Crystal  System  Method  Remark  Log10 of the uptake rate on TaN(100) over that on Si3N4 (150 °C)  Log10 of the uptake rate on TaN(100) over that on Si3N4 (250 °C)  Log10 of the uptake rate on TaN(100) over that on Si3N4 (350 °C)
bare cubic TaN(100), distorted versus amorphous Si3N4 with 4.3 NH2 and 4.3 NH per nm²  initial uptake of bis(acetylacetonato)dioxomolybdenum with no inhibitor, p_precursor = 10 Pa  transition-state theory on r2SCAN+rVV10 (no better than guessing on published processes)  this method missed its lab check on sticking probabilities; first steps on ideal surfaces, not a film's selectivity; one patch of a glass that a learned potential made; the slab has a lower form; this approach missed its lab check on selectivity; uptake on Si3N4 may be too low; uptake on TaN(100) may be too high  1.2  2.2  3.0